Computed values

| formula | symmetry | system | functional | remark | result |
|---|---|---|---|---|---|
| LaSc2Ni | P4/mmm | - | AM05 | - | density of states within about 0.4 eV of the Fermi level 1.205 states/eV per atom |
| AuAg<sub>3</sub>In | R3m, rhombohedral | Zn<sub>In</sub> defect, sublattice concentration 1/7 | BEEF-vdW | - | density of states within about 0.4 eV of the Fermi level 0.315 states/eV per atom |
| HfZr<sub>3</sub>N<sub>2</sub> | Cmmm, orthorhombic | neutral V<sub>N</sub> defect (site 3 of 3), 24-atom simulation cell | r2SCAN | - | density of states within about 0.4 eV of the Fermi level 0.528 states/eV per atom |
| Co2CuAl3 | P4/mmm | - | HSE12s | - | density of states within about 0.4 eV of the Fermi level 0.216 states/eV per atom |
| Sr<sub>2</sub>Ca<sub>3</sub>LaTe<sub>6</sub> | C2/m, monoclinic | - | WC | - | density of states within about 0.4 eV of the Fermi level 0.293 states/eV per atom |
| VZn3Ga3 | R-3m | - | LDA | - | density of states within about 0.4 eV of the Fermi level 0.300 states/eV per atom |
| Zr<sub>5</sub>TiN<sub>6</sub> | C2/m, monoclinic | neutral V<sub>Zr</sub> defect (site 2 of 3), 36-atom simulation cell | r2SCAN | - | density of states within about 0.4 eV of the Fermi level 0.322 states/eV per atom |
| Hf<sub>3</sub>Ta<sub>2</sub>S<sub>2</sub>Se<sub>8</sub> | Cm, monoclinic | neutral V<sub>Hf</sub> defect (site 3 of 3), 30-atom simulation cell | r²SCAN+D3(BJ) | - | density of states within about 0.4 eV of the Fermi level 0.217 states/eV per atom |
| FeAl<sub>3</sub>Si<sub>2</sub> | Pbcn, orthorhombic | Ge<sub>Al</sub> defect (10-fold site), sublattice concentration 1/12 | PBEsol | doubtful | density of states within about 0.4 eV of the Fermi level 0.261 states/eV per atom |
| BaSrNiSbO6 | F-43m | - | r2SCAN | - | density of states within about 0.4 eV of the Fermi level 0.167 states/eV per atom; shear modulus (Hill average) 97.80 GPa; Young's modulus (Hill average) 243.7 GPa; Poisson's ratio (Hill average) 0.246; longitudinal speed of sound in a polycrystal 6.593 km/s; transverse speed of sound in a polycrystal 3.827 km/s |
| YZr<sub>3</sub>N<sub>4</sub> | Cmmm, orthorhombic | neutral V<sub>N</sub> defect (next to 2 Y and 4 Zr), 32-atom simulation cell | PBEsol | - | density of states within about 0.4 eV of the Fermi level 0.300 states/eV per atom |
| LaYGe<sub>3</sub> | C2/c, monoclinic | - | r2SCAN | - | density of states within about 0.4 eV of the Fermi level 0.491 states/eV per atom |
| YNb<sub>2</sub>Al<sub>4</sub> | I4/mmm, tetragonal | - | PBEsol | doubtful: the average over energy may be far from the value at the Fermi level itself, and can even change the other way | density of states within about 0.4 eV of the Fermi level 0.607 states/eV per atom |
| Mg<sub>4</sub>RhCu<sub>3</sub> | P4/mmm, tetragonal | Fe<sub>Rh</sub> defect, sublattice concentration 1/4 | r²SCAN+rVV10 | - | density of states within about 0.4 eV of the Fermi level 0.366 states/eV per atom; spin polarisation near the Fermi level -6.20 %; net spin moment of the cell 3.033 μB; largest spin moment on one atom 2.864 μB |
| V<sub>6</sub>WMo | Amm2, orthorhombic | Mn<sub>Mo</sub> defect, sublattice concentration 1/4 | HSE03 | - | density of states within about 0.4 eV of the Fermi level 0.960 states/eV per atom |
| Ru<sub>2</sub>IrSi<sub>3</sub> | P4/mmm, tetragonal | neutral V<sub>Ru</sub> defect, 24-atom simulation cell | LDA | - | density of states within about 0.4 eV of the Fermi level 0.409 states/eV per atom |
| ZrTiPd<sub>2</sub>Cu<sub>2</sub>Al<sub>2</sub> | P-4m2, tetragonal | - | r²SCAN+SOC | - | density of states within about 0.4 eV of the Fermi level 0.429 states/eV per atom |
| RhIn5 | I4/mcm | - | OFR2 | - | density of states within about 0.4 eV of the Fermi level 0.411 states/eV per atom |
| Ti<sub>16</sub>Cu<sub>2</sub>Ag<sub>9</sub> | C2/m, monoclinic | distant dopant pair | PBEsol | - | density of states within about 0.4 eV of the Fermi level 0.888 states/eV per atom; interaction energy of the pair (negative for attraction) 0.062 eV |
| NbVC | P3m1, trigonal | neutral Nb<sub>V</sub> defect (site 2 of 3), 36-atom simulation cell | r²SCAN-L | - | density of states within about 0.4 eV of the Fermi level 0.568 states/eV per atom |
| NbAl<sub>2</sub>W<sub>12</sub> | I4/m, tetragonal | - | r2SCAN | - | density of states within about 0.4 eV of the Fermi level 0.481 states/eV per atom; energy of mixing from AlW4 and NbW4 in the I4/m structure 18.33 meV/atom |
| YPt<sub>2</sub>Cu | I4/mmm, tetragonal | Ta<sub>Y</sub> defect, sublattice concentration 1/8 | r²SCAN+SOC | - | density of states within about 0.4 eV of the Fermi level 0.333 states/eV per atom |
| fluorite-type PtIn<sub>2</sub> | - | W<sub>Pt</sub> defect, sublattice concentration 1/8 | LDA | - | density of states within about 0.4 eV of the Fermi level 0.464 states/eV per atom |
| In3S | R-3m | - | r2SCAN | - | density of states within about 0.4 eV of the Fermi level 0.340 states/eV per atom |
| Co<sub>4</sub>Cu | P-6m2, hexagonal | - | HSE06 | doubtful: the run may have ended in a false, metastable or unconverged electronic or spin state | density of states within about 0.4 eV of the Fermi level 0.421 states/eV per atom; spin polarisation near the Fermi level -47.24 %; largest spin moment on one atom 2.194 μB |
| ScHfN2 | P4/mmm | Zr substituting for Hf, 1 in 8 | r2SCAN | - | density of states within about 0.4 eV of the Fermi level 0.216 states/eV per atom |
| KLi6IrO6 | R-3m | neutral O vacancy, 28-atom cell | r2SCAN | doubtful | density of states within about 0.4 eV of the Fermi level 0.189 states/eV per atom |
| Cu<sub>2</sub>Al<sub>3</sub> | P-3m1, trigonal | Li<sub>Cu</sub> defect, sublattice concentration 1/12 | HSE06 | - | density of states within about 0.4 eV of the Fermi level 0.206 states/eV per atom |
| A15 Cr<sub>3</sub>Pt | Pm-3n, cubic | - | r²SCAN+SOC | - | density of states within about 0.4 eV of the Fermi level 1.322 states/eV per atom |
| VHf4TaC6 | P1 | - | r²SCAN+SOC | - | density of states within about 0.4 eV of the Fermi level 0.305 states/eV per atom |
| Hf<sub>2</sub>Ge | I4/mcm, tetragonal | Zr<sub>Hf</sub> defect, sublattice concentration 1/16 | HSE06 | - | density of states within about 0.4 eV of the Fermi level 0.298 states/eV per atom |
| Rh<sub>2</sub>CuAl | P4/mmm, tetragonal | neutral Cu<sub>Al</sub> defect, 32-atom simulation cell | PBEsol | - | density of states within about 0.4 eV of the Fermi level 0.900 states/eV per atom |